First-principles data

C at the Σ3 (111)[1-10] symmetric tilt grain boundary in bcc W, interstitial, 5.75 solute atoms per nm² by DFT (r2SCAN) → shortest C-W distance 2.12 Å, Bader charge of the C solute -1.64 e, expansion normal to the boundary, relative to the clean one 0.06 Å